DFT results

PET-OMAD-S (machine-learned potential) predicts that triclinic AgCu3Ge2S6 (P1) has a formation energy per atom of -0.33 eV atom⁻¹.
DFT-PBEsol gives trigonal Zn2MgS3 (P31m) a calculated largest gap near E_F of 2.348 eV and a calculated energy of the lowest unoccupied state relative to the highest occupied state of 2.348 eV.
DFT-HSE06 predicts that Ir substituting for W (8-fold site) in W2As3 (C2/m) (1 in 12) has an average DOS within approximately ±0.4 eV of the Fermi level of 0.249 states/eV per atom.
r²SCAN+SOC gives monoclinic Ga6CuPd5 (C2/m) an average DOS within approximately ±0.4 eV of the Fermi level of 0.288 states/eV per atom.
DFT-r2SCAN gives monoclinic GaSrF5 (C2/c) a formation energy per atom of -3.48 eV atom⁻¹.
AM05 gives Cl_O (site 2 of 3) in monoclinic WLa2O6 (P21/c) (with 8.33% chlorine) a total magnetic moment per cell of 1 μB.
TM predicts that Si_Co[0] in tetragonal CoHfSi (P4/nmm) (simulation box of 24 atoms) has an average DOS within approximately ±0.4 eV of the Fermi level of 0.554 states/eV per atom.
rVV10 gives In_Ga (site 3 of 7) in trigonal AlGa7Te2Se6 (P3m1) (1 of 28 replaced) an energy of substitution of 0.22 eV.
SevenNet-0+D3(BJ) (machine-learned potential) gives hexagonal VTa3N4 (P-6m2) a G_VRH of 125.9 GPa, a polycrystalline Young's modulus (Hill) of 334.7 GPa, a C11 of 514.2 GPa, a C12 of 247.5 GPa, a C13 of 177.6 GPa and a C33 of 720.4 GPa.
BEEF-vdW gives the (10-10) surface of NiWP2 (P63/mmc) (14.4 Å film) a WF of 5.29 eV.
r²SCAN-L predicts that trigonal Bi2PtNi (P-3m1) has an average DOS within approximately ±0.2 eV of the Fermi level of 0.557 states/eV per atom and a mean magnitude of the group velocity on the Fermi surface of 7.277 10⁵ m/s.
vdW-DF-cx predicts that Ga_Si (site 3 of 5) in trigonal Ge2Si5C (P3m1) (1 of 20 replaced) has an average DOS within approximately ±0.4 eV of the Fermi level of 0.113 states/eV per atom.
DFT-PBEsol predicts that a (001) slab of Sn4Au (roughly 10 Å in thickness, outermost Sn sites occupied by Ag) has a mean nearest-neighbour distance of 2.738 Å, a z_max − z_min of the atomic positions of 7.521 Å and a distance from a substituted site to the nearest host atom in the film of 2.711 Å.
DFT-r2SCAN gives Bi_Sn in ilmenite SnCdO3 (R-3) (1 of 8 replaced) a total magnetic moment per cell of 0.926 μB and a largest on-site spin moment of 0.144 μB.
DFT-PBEsol gives the (11-20) facet of trigonal HgNaRbF6 (P312) (8.8-Å-thick slab) a surface energy σ of 0.23 J m-2.
vdW-DF-cx gives Se_W in monoclinic WMgO4 (1 of 8 replaced) (remark: doubtful: it includes the strain energy of another functional's geometry) an energy of substitution of 9.18 eV.
DFT-r2SCAN predicts that the (101) facet of tetragonal Co3TaTi2 (P4/mmm) (5.5-Å-thick slab) has an average DOS within approximately ±0.2 eV of the Fermi level of 0.924 states/eV per atom.
PBEsol+D3 gives the (100) facet of tetragonal Cu2MgGeSe4 (I-42m) (8.6-Å-thick slab) an IP of 5.17 eV.
DFT (LDA) gives Ge_Si in trigonal Zr5Si3 (P-31m) (1 of 18 replaced) (remark: doubtful: it includes the strain energy of another functional's geometry) an energy of substitution of 0.03 eV.
HISS gives the (010) facet of orthorhombic NaO (Immm) (9.7-Å-thick slab) an IP of 5.41 eV.
MACE-MPA-0 (machine-learned potential) gives the (100) facet of tetragonal Ga4InAs2Sb3 (I-4m2) (8.5-Å-thick slab) a surface energy σ of 0.43 J m-2.
DFT-HSE06 predicts that tetragonal SnPb4Se3Te2 (I4mm) has a calculated VBM–CBM gap of 0.79 eV.
DFT-PBEsol predicts that triclinic NiTeO2 (P1) has a largest on-site spin moment of 1.095 μB.
r²SCAN+SOC predicts that UBN (Cmcm) (remark: doubtful: it includes the strain energy of another functional's geometry) has a formation energy per atom of -1.19 eV atom⁻¹.
DFT-PBEsol predicts that v_Ca[0] in tetragonal Pd6NbCa (P4/mmm) (simulation box of 32 atoms) (remark: doubtful) has an average DOS within approximately ±0.4 eV of the Fermi level of 0.630 states/eV per atom.
GAM predicts that the (110) facet of cubic InZnNiPd (F-43m) (8.7-Å-thick slab) has a WF of 4.43 eV.
SevenNet-l3i5 (machine-learned potential) gives Hf substituting for Zr in Zr2MoFe3 (R-3m) (1 in 12) an energy of substitution of -0.19 eV.
r²SCAN-L predicts that Hf_Sc[0] in trigonal HfScN (P3m1) (27-atom cell, μ_i = μ_i(pure element)) (remark: doubtful: it includes the strain energy of another functional's geometry) has a defect formation enthalpy ΔH_f of 0.02 eV.
DFT-HSE06 gives Ca7PbO4Po4 (I-42m) a mass density of 5.850 g cm⁻³, a mean nearest-neighbour distance of 2.533 Å, an a-axis length of 6.538 Å, a lattice parameter c of 18.43 Å, an average Pb nearest-neighbor distance of 2.536 Å and an average Ca nearest-neighbor distance of 2.293 Å.
DFT-HSE06 predicts that C_B in hexagonal CaBSi (P-6m2) (with 25% carbon) has an average DOS within approximately ±0.4 eV of the Fermi level of 0.277 states/eV per atom.
DFT-PBEsol gives the (100) facet of tetragonal Mo2Ti2N3 (I4/mmm) (4.2-Å-thick slab) a WF of 3.23 eV.
DFT-r2SCAN gives the (11-20) surface of Ru4Rh3Ni (P-6m2) (5.4 Å film) a WF of 4.50 eV.